When rhombohedral CoPdSi$_{4}$ in R$\bar{3}$m (-3% axial strain along [0001] at fixed cross-section) is calculated with DFT-r2SCAN, the average nearest-neighbor distance is 2.299 Å, the d$_{min}$(Co–first shell) is 2.193 Å and the longest Co–neighbour distance in the first coordination sphere is 2.339 Å. When W3Co8Al in R3m (on the lattice of Nb3Co8Al) is calculated with DFT-PBE, the average nearest-neighbor distance is 2.480 Å and the average distance from the W site to its 16 nearest neighbors is 2.802 Å. We ran DFT-PBEsol on tetragonal Ba$_{2}$ZrGeO$_{6}$ in I4/mmm (in the Ba$_{2}$ZrPbO$_{6}$ lattice) and found that its average nearest-neighbor distance is 2.238 Å and its average distance from the Ge site to its 6 nearest neighbors is 2.039 Å. We ran DFT-PBEsol on monoclinic TaVO$_{5}$ in P2$_{1}$/m (applied [100]–[010] shear of +2.25%) and found that its average nearest-neighbor distance is 1.797 Å, its d$_{min}$(Ta–first shell) is 1.886 Å and its longest Ta–neighbour distance in the first coordination sphere is 2.224 Å. We ran rev-vdW-DF2 on hexagonal WMoTe$_{4}$ in P$\bar{6}$m2 (applied [1$\bar{1}$00]–[0001] shear of +1.2%) and found that its average nearest-neighbor distance is 2.733 Å, its d$_{min}$(Mo–first shell) is 2.730 Å and its longest Mo–neighbour distance in the first coordination sphere is 2.733 Å. When AlInN2 in P4/nmm (on the lattice of ScInN2) is calculated with DFT-PBE, the average nearest-neighbor distance is 2.050 Å and the average distance from the Al site to its 6 nearest neighbors is 2.209 Å. We ran DFT-r2SCAN on CuAu-ordered InGaSb$_{2}$ in P$\bar{4}$m2 (applied [100]–[001] shear of +3.6%) and found that its average nearest-neighbor distance is 2.705 Å, its d$_{min}$(Ga–first shell) is 2.669 Å and its longest Ga–neighbour distance in the first coordination sphere is 2.707 Å. When layered perovskite K$_{2}$La$_{2}$Ti$_{3}$O$_{10}$ (+1.6% biaxial strain in (110), no Poisson relaxation) is calculated with DFT-PBE, the average nearest-neighbor distance is 2.090 Å, the d$_{min}$(Ti–first shell) is 1.764 Å and the longest Ti–neighbour distance in the first coordination sphere is 1.970 Å.